When 1T-VS2 (space group P-3m1) (+2.4% uniaxial strain along [11-20]) is calculated with LDA (remark: doubtful), the strain energy per atom is 5.367 meV atom⁻¹ and the uniaxial stress (tension positive) is 4.482 GPa.
We ran PBEsol on In2Al3P4Sb (space group R3m) (-1% (11-20) biaxial strain) and found that its strain energy per atom is 2.100 meV atom⁻¹ and its average in-plane stress (tensile positive) is -1.408 GPa.